{"compound": "OSSe6Si4", "space_group": "#8", "method": "rVV10", "remark": "doubtful: the cell and its end members may not have kept one structure", "energy of mixing from Si2SSe3 and Si2OSe3 in the C2/m structure [meV/atom]": -2.310}